Crystal; System; Method; Remark; Shortest bond length Al-O [Å]; Longest bond length Al-O [Å]; Bond length Al-F [Å]; Bond length Al-C (to the adsorbate) [Å]
amorphous Al2O3 with 7.2 F per nm²; "surface Al atom (bonded to 2 O and F, and to C of the adsorbate; 0.9 Å below the adsorbate-free surface's top heavy atom) beside reacted AlMe3 (split into C2H6Al (on F) and CH3 (on Al)), coverage 0.90 per nm²"; r2SCAN+rVV10; "one small patch, and a learned potential made the glass; the surface is metastable, as it has a lower form; other products may be lower"; 1.76; 1.80; 1.80; 1.93